| Crystal | Space group | System | Functional | Remark | Result |
|---|---|---|---|---|---|
| rhombohedral C$_{3}$Pb$_{2}$Sn$_{3}$ | No. 160 | - | DFT (PBEsol) | - | density ρ 7.826 g/cc; average distance from each atom to its closest neighbor 2.160 Å; cell parameter a 3.526 Å; lattice constant c 47.69 Å; mean bond length at the C site for 4-fold coordination 2.158 Å |
| orthorhombic GeO$_{4}$Si | No. 65 | -2% biaxial strain in the (001) plane | GAM | - | strain energy per atom 8.669 meV atom⁻¹; average in-plane stress (σ$_{xx}$ + σ$_{yy}$)/2 (tensile > 0) -7.498 GPa |
| monoclinic MgSSe$_{5}$Zn$_{5}$ | No. 8 | - | evGW@r2SCAN | - | computed E$_{g}$ 2.63 eV |
| rhombohedral In$_{2}$N$_{7}$Sc$_{3}$Y$_{2}$ | No. 160 | -4.5% biaxial strain in the (0001) plane, other dimensions held | DFT (PBEsol) | - | strain energy per atom 83.10 meV atom⁻¹; average in-plane stress (σ$_{xx}$ + σ$_{yy}$)/2 (tensile > 0) -26.25 GPa |
| tetragonal Ag$_{4}$Cl$_{5}$Na | No. 139 | - | DFT (PBEsol) | - | hole effective mass (harmonic mean over directions) 0.738 m0; Hill shear modulus 9.52 GPa; VRH-averaged elastic modulus E 26.81 GPa; C$_{11}$ 59.81 GPa; C$_{12}$ 46.77 GPa |
| orthorhombic B$_{4}$PtV$_{3}$ | No. 47 | - | DFT (PBEsol) | without LO-TO splitting | highest-frequency Γ mode without LO–TO splitting 888 cm-1 |
| trigonal CsSe$_{2}$Y | No. 164 | - | PET-OMat-S (machine-learned potential) | without LO-TO splitting | highest-frequency Γ mode without LO–TO splitting 198 cm-1 |
| rhombohedral Hg$_{2}$Mn$_{3}$S$_{2}$Te$_{3}$ | No. 160 | - | PET-OMat-S (machine-learned potential) | not the ground state | formation enthalpy -0.16 eV/atom |